Si-centred dangling bond with O₂Si back-bonds near the interface of SiO2 grown on Si(110), 1.4 Å into the amorphous SiO2 from interface 1, total charge 0, reaction: Si• + HF → Si-F + H by HISS (remark: one path at one site in one model; not checked against measurements) → ΔE_rxn (separated reactants → separated products) -0.74 eV
a Si dangling bond (backed by two Si and one O) near the interface of HfSiO4 on Si(001), 0.6 Å into the Si from interface 2, the lower (001) face of Si against HfSiO4, total charge 0, reaction: Si• + HF → Si-F + H by HSE (remark: one path at one site in one model; an end point may not be fully relaxed; not checked against measurements) → ΔE_rxn (separated reactants → separated products) -0.01 eV
trivalent Ge center back-bonded to two Ge atoms and one O atom near the Ge(001)/GeO2 interface, 0.9 Å into the Ge from interface 1, total charge 0, reaction: Ge• + HF → Ge-F + H by RPBE (remark: one path at one site in one model; an end point may not be fully relaxed; not checked against measurements) → ΔE_rxn (separated reactants → separated products) 1.82 eV
threefold-coordinated Ga atom with one dangling bond and three N neighbours, near the interface between Si3N4 and the polar faces of GaN, 0.6 Å into the GaN from interface 1, the Ga face, (0001), of GaN against Si3N4, total charge 0, reaction: Ga• + HF → Ga-F + H by HSE (remark: one path at one site in one model; an end point may not be fully relaxed; not checked against measurements) → ΔE_rxn (separated reactants → separated products) 0.35 eV
O_3≡Si• dangling-bond centre near the interface of nitrided SiO2 on Si0.75Ge0.25(110) strained to Si, 6.1 Å into the amorphous SiO2 from interface 1, total charge 0, reaction: Si• + HF → Si-F + H by LC-ωPBE (remark: one path at one site in one model; not checked against measurements) → ΔE_rxn (separated reactants → separated products) -1.05 eV
threefold-coordinated C adatom in a hollow site, bonded to three Si and carrying a dangling bond, near SiO2 on the polar faces of 4H-SiC (model 4), 0.5 Å into the amorphous SiO2 from interface 1, the Si face, (0001), of 4H-SiC against SiO2, total charge 0, reaction: C• + H2 → C-H + H by HISS (remark: one path at one site in one model; the same calculation in HSE06 missed its lab check) → ΔE_rxn (separated reactants → separated products) -0.16 eV
Si DB backed by three Si atoms near the Si(001)/Si2N2O interface, 1.0 Å into the Si from interface 2, total charge 0, reaction: Si• + HF → Si-F + H by HSE (remark: one path at one site in one model; an end point may not be fully relaxed; not checked against measurements) → ΔE_rxn (separated reactants → separated products) 0.61 eV
trivalent Si center back-bonded to two Si atoms and one O atom near the Si(001)/HfO2 interface, 0.4 Å into the Si from interface 1, the upper (001) face of Si against HfO2, total charge 0, reaction: Si• + H2 → Si-H + H by HSE (remark: one path at one site in one model; an end point may not be fully relaxed; this method missed its lab check) → ΔE_rxn (separated reactants → separated products) 0.93 eV
an Al dangling bond (backed by three N) near the interface of Si3N4 on the polar faces of Al0.25Ga0.75N, 0.7 Å into the Al0.25Ga0.75N from interface 1, the metal face, (0001), of Al0.25Ga0.75N against Si3N4, total charge 0, reaction: Al• + H2 → Al-H + H by LC-ωPBE (remark: one path at one site in one model; not checked against measurements) → ΔE_rxn (separated reactants → separated products) 0.78 eV
a Si dangling bond (backed by two N and one O) near the interface of Si4O5N2 on Si(001), 1.9 Å into the amorphous Si4O5N2 from interface 1, total charge 0, reaction: Si• + HF → Si-F + H by r2SCAN+rVV10 (remark: one path at one site in one model; the bonds that change differ from those named; may include a change elsewhere in the stack; not checked against measurements) → ΔE_rxn (separated reactants → separated products) -0.90 eV
an As dangling bond (backed by two Ga and one In) near the interface of Al2O3 on In0.5Ga0.5As(110), 1.0 Å into the In0.5Ga0.5As from interface 1, the upper (110) face of In0.5Ga0.5As against Al2O3, total charge 0, reaction: As• + HCl → As-Cl + H by HSE (remark: one path at one site in one model; may include a change elsewhere in the stack; not checked against measurements) → ΔE_rxn (separated reactants → separated products) 1.80 eV
an In dangling bond (backed by two P and one O) near the interface of Al2O3 on In-terminated InP(001), 0.5 Å into the InP from interface 1, the upper cation-terminated (001) face of InP against Al2O3, total charge 0, reaction: In• + H2 → In-H + H by r²SCAN (remark: one path at one site in one model; not checked against measurements) → ΔE_rxn (separated reactants → separated products) 1.87 eV
Si dangling orbital (•Si≡Ge2Si) in the near-interface region of HfO2/SiO2 on (001)-oriented Si0.75Ge0.25 strained to the Si lattice, 0.6 Å into the Si0.75Ge0.25 from interface 4, the lower (001) face of Si0.75Ge0.25 against SiO2, total charge 0, reaction: Si• + HF → Si-F + H by HSE (remark: one path at one site in one model; not checked against measurements) → ΔE_rxn (separated reactants → separated products) 0.60 eV
threefold-coordinated Ga atom with one dangling bond and three N neighbours, near the interface between SiO2 and the polar faces of GaN, 0.7 Å into the GaN from interface 1, the Ga face, (0001), of GaN against SiO2, total charge 0, reaction: Ga• + HF → Ga-F + H by HISS (remark: one path at one site in one model; not checked against measurements) → ΔE_rxn (separated reactants → separated products) 0.56 eV